At the r2SCANh level, YAg4Ga3(SO4)8 (C2/m) shows a magnetization M of 0.00 μ_B/atom.

At the r2SCAN meta-GGA level, hexagonal Ba₂CuZn (P6₃/mmc, hexagonal) shows a magnetization M of 0.00 μ_B/atom.

At the r2SCAN meta-GGA level, Bi3IrO7 (Cmcm) (remark: the magnetic order is undecided) shows a magnetization M of 0.07 μ_B/atom.

According to r2SCAN meta-GGA, tetragonal AgInPt₂ (P4/mmm, tetragonal) has a magnetization M of 0.00 μ_B/atom.